With r2SCAN, we obtain for the (105) surface of Zr2TiN (Immm) a surface energy of 1.90 J/m².
With HSE06, we obtain for Ba$_{3}$CoO$_{5}$ (I4/mcm) an energy of formation of -2.22 eV per atom.
With r2SCAN, we obtain for La$_{18}$Mn$_{8}$AuSb$_{36}$ (C2) an energy of formation of -0.92 eV per atom.
Calculations on the (11-20) surface of Mg7Hg2 (P-3m1) with r2SCAN (remark: on (11−20), O next to Mg, H to Hg and Mg) yield an energy of H2O's fragments side by side in r2SCAN of -1.48 eV.
Calculations on Sc$_{3}$N$_{2}$ (R$\bar{3}$m) with r2SCAN yield a largest atomic moment of 0.12 μB, a magnetisation of 0.00 T, a size of the spin polarisation at Fermi level of 0.00 % and a lead of parallel spins over the best other order of -37 meV per magnetic atom.
Calculations on CaY$_{5}$(20$\bar{1}$) surface (Cm) with LDA yield a surface energy of 1.05 J/m².
Calculations on LiTiO$_{2}$ (I4$_{1}$/amd) with r2SCAN yield a volume of 8.6 Å³ per atom.
Calculations on Y$_{4}$In$_{2}$O$_{9}$ (P2$_{1}$/c) with r2SCAN yield a shear modulus of 50 GPa and a Young's modulus of 126 GPa.
With r2SCAN, we obtain for ordered Sc$_{0.125}$Al$_{0.875}$N (Cm) a volume of 10.9 Å³ per atom.
Calculations on NaAgCl$_{4}$ (P2$_{1}$/c) with r2SCAN+rVV10 yield a shear modulus of 8 GPa and a Young's modulus of 21 GPa.
With r2SCAN, we obtain for Pd$_{4}$CdSi$_{2}$(111) surface (P4$_{2}$/mnm) a surface energy of 1.21 J/m².
Calculations on the (111) surface of AuZr15O32 (I-42m) with r2SCAN (remark: may be polar) yield a surface energy of 1.20 J/m².
With r2SCAN, we obtain for MnSc$_{7}$W$_{12}$O$_{48}$ (P1) a density of 4.52 g/cm³, an energy above competing phases of 10 meV/atom and a cohesive energy of 6.59 eV/atom.
With the RPA on formation and cohesion (on r2SCAN's orbitals), we obtain for Fe$_{6}$CoSi (P4/mmm) a cohesive energy by the RPA of 4.33 eV per atom.
Calculations on Ba2CoSi2O7 (P-421m) with r2SCAN yield a net moment of 0.00 μB per atom.
With r2SCAN, we obtain for Sr$_{3}$Al$_{2}$O$_{6}$ (I4/mmm) a density-of-states mass of the electrons of 0.69 mₑ, a density-of-states mass of the holes of 2.19 mₑ, an electrons' least distance to the next band, among the states near their edge of 1.66 eV, an electron mass in the lightest direction of 0.55 mₑ, an electron mass in the heaviest direction of 1.29 mₑ and a distance from the electrons' edge to the other spin's of 0.00 eV.
Calculations on Nb$_{2}$Mo (I4/mmm) with r2SCAN yield a density of 9.11 g/cm³, an energy above competing phases of -2 meV/atom, a cohesive energy of 6.26 eV/atom and a states at Fermi level of 0.85 per eV per atom.
Calculations on ordered ThSb$_{0.5}$P$_{0.5}$ (R$\bar{3}$m) with PBEsol yield a volume of 27.6 Å³ per atom.
Calculations on ScPtAl$_{5}$(001) surface (P4/mmm) with r2SCAN yield a surface energy of 1.36 J/m².
Calculations on the (101) surface of Ca3La4O9 (Cc) with r2SCAN (remark: may be polar) yield a surface energy of 1.04 J/m².
With r2SCAN, we obtain for TaV$_{2}$O$_{6}$ (P4$_{2}$/mnm) a volume of 10.5 Å³ per atom.
Calculations on SnTe$_{5}$(10$\bar{1}$0) surface (P$\bar{3}$m1) with r2SCAN+rVV10 yield a work function of 4.62 eV.
Calculations on Ti$_{2}$CuAl$_{3}$ (R$\bar{3}$m) with r2SCAN yield a density of 4.40 g/cm³, an energy above competing phases of -6 meV/atom, a cohesive energy of 4.45 eV/atom and a states at Fermi level of 0.40 per eV per atom.
Calculations on M'-LuTaO$_{4}$(010) surface (P2/c) with the study of adsorption in HSE06+D4 (starting from r2SCAN's structures) yield an adsorption energy of H2O by HSE06+D4 of -1.00 eV, an adsorption energy of NH3 by HSE06+D4 of -1.04 eV and an adsorption energy of H2O less that of NH3 by HSE06+D4 of 0.03 eV.